Simulation summary

Substitutional Rh on the Si site at the interstitial-type Frank partial dislocation in Si (space group Fd-3m) (Burgers vector 1/3⟨111⟩, line along ⟨110⟩, fault plane (111), core structure: 5/7 ring, with every atom fourfold, one defect per 15.4 Å of line) was studied in DFT (r2SCAN), where its distance between Rh and its closest neighboring atom at the core, charge 0 equals 2.26 angstrom, its Loewdin partial charge of the rhodium atom at the dislocation core, for overall defect charge 0 equals 0.20 e, its local magnetic moment of Rh at the dislocation core, charge state 0 (Hirshfeld partitioning) equals 0.17 μ_B, its distance of the lowest-energy site from the dislocation core centre, charge state 0 equals 0.9 angstrom and its Voronoi excess volume, before segregation, of its most favourable core site at charge 0 equals -3.9 %.